Simulation summary

1. CaPbZn2O2S2 [No. 156]: vdW-DF3-opt2 hole effective mass (harmonic mean over directions) 0.511 m0
2. C20H28Br2O4 [No. 14], at 2 GPa: rVV10 (remark: doubtful) hole effective mass (harmonic mean over directions) 3.486 m0
3. C2Cl16Si6 [No. 2], at 4.5 GPa: LDA (remark: doubtful) hole effective mass (harmonic mean over directions) 2.382 m0
4. BaSr2Ti3O9 [No. 164], +2.4% uniaxial strain along [11-20]: r²SCAN (remark: doubtful: the result may have an error that comes from the set-up or the analysis) hole effective mass (harmonic mean over directions) 1.228 m0
5. ZrGeO4 [C2/m]: PBEsol (remark: doubtful) hole effective mass (harmonic mean over directions) 2.341 m0
6. C6H11NO2 [No. 2]: r2SCAN+D3(BJ)-ATM (remark: doubtful) hole effective mass (harmonic mean over directions) 4.293 m0
7. H2TeNF5 [No. 4], at 1.5 GPa: r2SCAN+D3(BJ) hole effective mass (harmonic mean over directions) 4.247 m0
8. Sn3Si3N8 [C2]: LDA (remark: doubtful) hole effective mass (harmonic mean over directions) 1.484 m0
9. Ba2TiGeO6 [No. 123]: PBEsol (remark: doubtful) hole effective mass (harmonic mean over directions) 1.100 m0
10. Cu2CdGeSeS3 [No. 1]: HLE16 hole effective mass (harmonic mean over directions) 0.574 m0
11. GaSeBr7 [No. 7]: r2SCAN+D3(BJ) (remark: doubtful) hole effective mass (harmonic mean over directions) 3.061 m0
12. La2ScInO6 [No. 14], at 6 GPa: r²SCAN (remark: doubtful) hole effective mass (harmonic mean over directions) 1.280 m0
13. NaBi2NbSe6 [No. 12]: r²SCAN (remark: doubtful: the gap is so narrow that the bands may be inverted) hole effective mass (harmonic mean over directions) 0.683 m0
14. PbHfN2 [P4/nmm], on the lattice of BaHfN2: vdW-DF-cx hole effective mass (harmonic mean over directions) 0.313 m0
15. Ag4Cl2IBr [I-4]: r2SCAN+rVV10 hole effective mass (harmonic mean over directions) 0.731 m0
16. CO2 phase I: r2SCAN+rVV10 (remark: doubtful) hole effective mass (harmonic mean over directions) 4.045 m0